Crystal	Symmetry	Method	Calculated band gap [eV]
RhH	Fm-3m	HSE	0.00
Ba5Bi2O2	C2/m	HSE	1.44